{"compound": "spinel SnGe2N4", "system": "neutral Ge vacancy, 28-atom supercell", "method": "DFT (LDA)", "remark": "doubtful: the moment doesn't fit the electron count, so bands are partly filled on this k-mesh", "calculated gap between filled and empty levels [eV]": 0.000}
{"compound": "δ′-Ti2N", "space_group": "I41/amd", "system": "La substituting for Ti, 1 in 20", "method": "DFT (r2SCAN)", "density of states within about 0.4 eV of the Fermi level [states/eV per atom]": 0.539}
{"compound": "Pt7Cu5", "space_group": "Pmm2", "system": "neutral Cu vacancy (next to 6 Cu and 6 Pt), 36-atom cell", "method": "r2SCAN+SOC", "density of states within about 0.4 eV of the Fermi level [states/eV per atom]": 0.722}
{"compound": "orthorhombic Si3C2", "space_group": "Imm2", "method": "AM05", "remark": "doubtful: it includes the strain energy of another functional's geometry", "energy of formation [eV per atom]": -0.02}
{"compound": "orthorhombic Ti2TaMoAl8 intermetallic", "space_group": "Pmm2", "method": "BEEF-vdW", "density of states within about 0.4 eV of the Fermi level [states/eV per atom]": 0.531}
{"compound": "tetragonal Sr2CuFeO3S(100) slab", "space_group": "P4/nmm", "system": "film thickness 3.8 Å", "method": "PBEsol+SOC", "density of states within about 0.2 eV of the Fermi level [states/eV per atom]": 0.306, "largest spin moment on one atom [μB]": 3.730, "largest orbital moment on one atom, in size [μB]": 0.037}
{"compound": "tetragonal Mg2Pt5Cu intermetallic", "space_group": "I4/mmm", "system": "neutral Mg vacancy, 32-atom simulation cell, with respect to the elemental phases", "method": "PET-OMAD-S (machine-learned potential)", "defect formation energy [eV]": 3.10}
{"compound": "monoclinic Y6P5As", "space_group": "C2/m", "system": "neutral Ar interstitial, 36-atom simulation cell, with respect to the elemental phases", "method": "PET-OMat-S (machine-learned potential)", "defect formation energy [eV]": 4.81}